Simulation summary

PtS in P4₂/mmc, No. 131, -2.4% biaxial strain in the (110) plane, other dimensions held by r²SCAN => minimum optical phonon frequency ω_min at the Γ point (imaginary modes negative) 111.7 cm-1